First-principles data

compound  symmetry  case  functional  remark  ¹⁷⁷Hf Fermi contact hyperfine interaction [MHz]  axial part (A∥ − A_iso)/2 of the ¹⁷⁷Hf hyperfine tensor [MHz]
monoclinic HfO2  P21/c  interstitial Co, charge +1, spin 1, about Ci symmetry, nucleus: Hf with 7 O at 2.08 to 2.26 Å and 1 Co at 2.48 Å, 2.48 Å from the atom with the most spin, mean of 2 alike  r²SCAN on HSE06 geometries  hardly checked against measurements for such a metal; the isotropic part lacks core polarization  -5.01  -0.32